crystal	symmetry	method	⟨q_Bader⟩(Ta) [e]	⟨q_Bader⟩(Nb) [e]	⟨q_Bader⟩(V) [e]	⟨q_Bader⟩(Se) [e]
rhombohedral TaNb2VSe8	R3m	r2SCAN+rVV10	1.64	1.52	1.38	-0.76